Computed values

## hexagonal ZnIn2S4 (P-3m1), at 300 K
r²SCAN+rVV10 results
50% thermal conductivity accumulation frequency: 47 cm-1
90% thermal conductivity accumulation frequency: 84 cm-1

## Y2Si2O7 (Pnma), at 600 K
r²SCAN results
50% thermal conductivity accumulation frequency: 66 cm-1
90% thermal conductivity accumulation frequency: 165 cm-1